{"compound": "hcp Ag", "space_group": "P63/mmc", "method": "SCC-DFTB (tight binding)", "density of states within about 0.2 eV of the Fermi level [states/eV per atom]": 0.350, "mean Fermi velocity [10⁵ m/s]": 11.26}
{"compound": "Nb2Hf4C3N3", "space_group": "Pm", "method": "DFT (PBEsol)", "lattice constant a [Å]": 5.539, "lattice constant b [Å]": 3.189, "lattice constant c [Å]": 7.761, "density [g/cm³]": 11.85, "mean distance to the nearest neighbour [Å]": 2.223, "β of the conventional cell [°]": 90.04}